Calculated properties

Formula  System  Method  Remark  Lower bound on log₁₀(r_W,ox/r_SiO$_2$) for oxidized W at 150 °C  Lower bound on log₁₀(r_W,ox/r_SiO$_2$) for oxidized W at 250 °C  Lower bound on log₁₀(r_W,ox/r_SiO$_2$) for oxidized W at 350 °C  Upper limit of log10 of the uptake rate on oxidized W over that on SiO$_2$ at 150 °C  Upper limit of log10 of the uptake rate on oxidized W over that on SiO$_2$ at 250 °C  Upper limit of log10 of the uptake rate on oxidized W over that on SiO$_2$ at 350 °C
amorphous WO$_3$ (a proxy for native W oxide) versus amorphous SiO$_2$ at OH surface densities of 4.1 and 4.1 nm⁻² respectively  initial uptake of tricarbonyl(trimethylenemethane)ruthenium after the inhibitor butylphosphonic acid (100 Pa; a full layer wherever it stays), precursor at 10 Pa  transition-state theory on optB88-vdW//r²SCAN+rVV10 (no better than guessing on published processes)  r2SCAN+rVV10 missed its lab check on sticking probabilities; first steps on ideal surfaces, not a film's selectivity; one patch of a glass that a learned potential made; the limits are for a further step that takes 1 s or no time; the reference surface relaxed to a lower form; the slab has a lower form; this approach missed its lab check on selectivity; uptake on SiO2 may be too high; uptake on oxidised W is rough  10.8  6.4  3.4  13.7  11.2  9.5